Computed values

With rev-vdW-DF2, we obtain for the Si-terminated MoSi2(10-11) slab (hexagonal bulk structure) with SiIN(CH3)2 adsorbed a minimum adsorbate–surface N–Si distance of 1.97 angstrom, a minimum adsorbate–surface Si–Mo distance of 2.58 angstrom, a shortest bond between an Si atom of the adsorbate and an Si atom of the surface of 2.63 angstrom, a C-N bond length of the adsorbed species of 1.49 angstrom, a N-Si bond length of the adsorbed species of 1.97 angstrom and a Si-I bond length of the adsorbed species of 2.56 angstrom.
With rev-vdW-DF2, we obtain for CH3C(CH3)N adsorbed on Ni/Si-terminated NiSi(010) (axes b < a < c) a minimum adsorbate–surface N–Si distance of 1.90 angstrom, an internal C-C bond length of the adsorbate of 1.49 angstrom and a C-N bond length of the adsorbed species of 1.30 angstrom.
With vdW-DF2, we obtain for Ti(NMe2)4 adsorbed on bare CoSi2(111), ending in a Si-Co-Si trilayer (non-dissociative adsorption, θ = 0.91 nm⁻²) a shortest N-Si bond length between adsorbate and surface of 1.90 angstrom.